{"compound": "silicon vacancy (V_Si) in the vicinity of the Si(001)-Si3N4 interface", "system": "at a depth of 2.5 Å in the Si from interface 1, site bound to 4 Si, Fermi energy at the Si valence band edge, Si as reference state", "method": "DFT (r2SCAN)", "remark": "one site in one model; includes a wider rearrangement of the stack; its rebonding leaves an atom further out short of a bond; not converged with the cell's size; not checked against measurements", "formation energy (charge 0) [eV]": 3.01, "formation energy (charge -2) [eV]": 4.14}
{"compound": "N_O defect near the interface between amorphous HfO2 and the amorphous InGaZn4O7 beneath it", "system": "0.7 Å into the amorphous HfO2 from interface 2, at a site bonded to 3 Hf, Fermi level at the VBM of amorphous InGaZn4O7, against N2 molecules and O2 molecules", "method": "hybrid DFT (HSE06)", "remark": "one site in one model; not converged with the cell's size; not checked against measurements", "formation energy (charge +1) [eV]": 2.86}